Q: What does detailed balance with unit sticking on optB88-vdW//rev-vdW-DF2 give for Al/Ru-terminated RuAl(110) with adsorbed HCl (remark: the same calculation in rev-vdW-DF2 missed its lab check on binding energies)?
A: The log10(k_des/s⁻¹) at 200 °C is 10.3, the log10(k_des/s⁻¹) at 300 °C is 11.0 and the log10(k_des/s⁻¹) at 400 °C is 11.4.

Q: What does detailed balance with unit sticking on optB88-vdW//rev-vdW-DF2 give for surface-bound PF3 on aluminum-terminated Ni2Al3(10-11) (remark: the same calculation in rev-vdW-DF2 missed its lab check on binding energies; an adsorbate has partly split; some starts fell apart, so it may be short-lived)?
A: The log10(k_des/s⁻¹) at 200 °C is -3.5, the log10(k_des/s⁻¹) at 300 °C is -0.1 and the log10(k_des/s⁻¹) at 400 °C is 2.2.

Q: What does detailed balance with unit sticking on rev-vdW-DF2 give for Cu(P(CH3)3)(acac) adsorbed on Al/Cu-terminated θ-CuAl2(101) (acac: acetylacetonate) (remark: this method missed its lab check on binding energies; some starts fell apart, so it may be short-lived)?
A: The log10(k_des/s⁻¹) at 200 °C is -9.1, the log10(k_des/s⁻¹) at 300 °C is -4.3 and the log10(k_des/s⁻¹) at 400 °C is -0.9.

Task: estimate the detailed balance with unit sticking on RPBE//rev-vdW-DF2 result for Ir(100) with adsorbed CHCOH (remark: the same calculation in rev-vdW-DF2 missed its lab check on binding energies).
Answer: log10(k_des/s⁻¹) at 200 °C -18.2, log10(k_des/s⁻¹) at 300 °C -11.8 and log10(k_des/s⁻¹) at 400 °C -7.4